{"formula": "Ag₂BeSiTe₄", "sg": "No. 82", "xc": "HSE06 with spin-orbit coupling where it matters, averaged at 300 K, over all directions", "HSE06 mean hole effective mass mh* [m0]": 0.40}
{"formula": "BeS₄Zn₃", "sg": "No. 160", "case": "Ni interstitial (Niᵢ)", "xc": "r²SCAN, against HSE06's band edges", "donor level below the CBM [eV]": 2.36, "energy of the defect's acceptor level (E_VBM = 0) [eV]": 3.55, "trap depth of the deepest defect level, relative to the nearest band edge [eV]": 1.47}